PtZn8 (space group I4/mmm) was studied in r²SCAN, where its DOS(E$_F$) (with SOC) equals 0.23 per eV per atom and its binding energy per atom relative to free atoms (SOC included) equals 2.03 eV atom⁻¹. Gd$_2$Ir$_3$Ge$_5$ (space group #72) was studied in r²SCAN, where its DOS(E$_F$) (with SOC) equals 0.33 per eV per atom. Pd$_6$Sn$_2$Te (space group #189) was studied in r²SCAN, where its DOS(E$_F$) (with SOC) equals 0.33 per eV per atom. Within r²SCAN, Ir$_4$PtIn$_5$ (space group #123) is found to have a DOS(E$_F$) (with SOC) of 0.30 per eV per atom. Within r²SCAN, HfTi$_2$Fe$_9$ (space group #166) is found to have a DOS(E$_F$) (with SOC) of 0.39 per eV per atom and a binding energy per atom relative to free atoms (SOC included) of 4.87 eV atom⁻¹. Within r2SCAN+rVV10, CsZnZrTe$_3$ (space group #11) is found to have a DOS(E$_F$) (with SOC) of 0.13 per eV per atom. Y$_2$Ni$_2$Sn$_3$ (space group #63) was studied in r²SCAN, where its DOS(E$_F$) (with SOC) equals 0.49 per eV per atom. NbW4Mo (space group C2/m) was studied in r²SCAN, where its DOS(E$_F$) (with SOC) equals 0.36 per eV per atom. Nb$_3$Ir$_4$Ga (space group #123) was studied in r²SCAN, where its DOS(E$_F$) (with SOC) equals 0.63 per eV per atom. Rb2K4Au2O (space group I4/mmm) was studied in r²SCAN, where its DOS(E$_F$) (with SOC) equals 0.49 per eV per atom. HfNiPdSn (space group #216) was studied in r²SCAN, where its DOS(E$_F$) (with SOC) equals 0.43 per eV per atom. Within r²SCAN, Ta$_2$Pd$_8$Al (space group #71) is found to have a DOS(E$_F$) (with SOC) of 0.35 per eV per atom. Within r²SCAN, Sc$_3$Co$_2$Pt (space group #123) is found to have a DOS(E$_F$) (with SOC) of 0.35 per eV per atom and a binding energy per atom relative to free atoms (SOC included) of 5.06 eV atom⁻¹. Within r²SCAN, Cu$_2$FeSn$_3$S$_8$ (space group #166) is found to have a DOS(E$_F$) (with SOC) of 0.14 per eV per atom. Sc2NiPt3 (space group Cmmm) was studied in r²SCAN, where its DOS(E$_F$) (with SOC) equals 0.33 per eV per atom and its binding energy per atom relative to free atoms (SOC included) equals 5.73 eV atom⁻¹. ScRhAuZn (space group I-4m2) was studied in r²SCAN, where its DOS(E$_F$) (with SOC) equals 0.32 per eV per atom. Within r²SCAN, TiTa5W4 (space group P4/mmm) is found to have a DOS(E$_F$) (with SOC) of 0.89 per eV per atom and a binding energy per atom relative to free atoms (SOC included) of 7.32 eV atom⁻¹. Within r²SCAN, ZrPd$_{12}$Au$_6$ (space group #148) is found to have a DOS(E$_F$) (with SOC) of 0.39 per eV per atom. Cu$_4$Au$_{11}$Zn$_9$ (space group #65) was studied in r²SCAN, where its DOS(E$_F$) (with SOC) equals 0.26 per eV per atom. Within r²SCAN, Pd$_4$CuSn (space group #12) is found to have a DOS(E$_F$) (with SOC) of 0.39 per eV per atom. Hf$_2$Si (space group #62) was studied in r²SCAN, where its DOS(E$_F$) (with SOC) equals 0.77 per eV per atom and its binding energy per atom relative to free atoms (SOC included) equals 6.09 eV atom⁻¹. Ti2Pd9Bi (space group P4/mmm) was studied in r²SCAN, where its DOS(E$_F$) (with SOC) equals 0.37 per eV per atom. SrLaPt (space group #59) was studied in r2SCAN+rVV10, where its DOS(E$_F$) (with SOC) equals 0.76 per eV per atom. CaAu$_6$Zn$_4$ (space group #187) was studied in r²SCAN, where its DOS(E$_F$) (with SOC) equals 0.37 per eV per atom.